Within transition-state theory on r2SCAN+rVV10, trichloro(cyclopentadienyl)hafnium adsorbed on a full inhibitor layer of acetic acid (bound by AcOH + OH* → C2H3O2* + H2O; 6.7 per nm²), less one molecule per cell, on amorphous HfO2 with 6.7 OH per nm² (1.19 nm² cell) (remark: not checked against measurements; one patch of a glass that a learned potential made; with estimated vibrations) is found to have a Arrhenius activation energy of molecular desorption (250 °C) of 1.18 eV, a log10 of the prefactor of molecular desorption in s⁻¹ (250 °C) of 18.8, a log10 of the rate constant of molecular desorption in s⁻¹ (150 °C) of 4.7, a log10 of the rate constant of molecular desorption in s⁻¹ (250 °C) of 7.4 and a log10 of the rate constant of molecular desorption in s⁻¹ (350 °C) of 9.2.